| crystal | space group | functional | calculated density [g cm⁻³] | energy relative to competing phases [meV atom⁻¹] | E_coh [eV atom⁻¹] |
|---|---|---|---|---|---|
| Tl2Ti4O9 | C2/m | r2SCAN+rVV10 | 6.03 | 3 | 6.21 |